{"compound": "FeIrO3", "space_group": "#194", "method": "r²SCAN", "ρ [g cm⁻³]": 9.00, "formation energy ΔEcp relative to the most competing phases [meV per atom]": 168, "E_coh per atom [eV per atom]": 5.16}
{"compound": "CaSeO4 (calcium selenate)", "space_group": "#64", "method": "r²SCAN", "ρ [g cm⁻³]": 3.67, "formation energy ΔEcp relative to the most competing phases [meV per atom]": -112, "E_coh per atom [eV per atom]": 4.48, "observed": "CaSeO4 (tetragonal, I41/a): density = 3.93 g/cm³"}
{"compound": "Ba2SmMgN3", "space_group": "#4", "method": "r²SCAN+rVV10", "ρ [g cm⁻³]": 6.04, "formation energy ΔEcp relative to the most competing phases [meV per atom]": 71}
{"compound": "Y2PtPS", "space_group": "P63/mmc", "system": "no spin", "method": "r²SCAN+rVV10", "ρ [g cm⁻³]": 7.26, "E_coh per atom [eV per atom]": 6.13, "electronic density of states at the Fermi level N(EF) [per eV per atom]": 0.448}